Computed values

crystal & symmetry & case & theory & remark & d(Be–O) to the closest O atom [Å] & spring constant for stretching between beryllium and the closest oxygen atom [eV/Å²] & distance between Be and its 2nd closest neighboring O atom [Å] & radial Be–O force constant k$_{r}$ (2nd closest neighbouring O atom) [eV/Å²] & Be–O distance (3rd to 4th nearest O atoms) [Å] & radial force constant per pair for the 3rd to 4th shortest Be–O distances [eV/Å²] \\
\hline
ZnInGaO4 & R3m & Be on Ga's site, ordered model, charge -1 & DFT (PBEsol) & its small supercell probably lowers the symmetry & 1.62 & 6.6 & 1.74 & 0.9 & 1.75 & 0.6 \\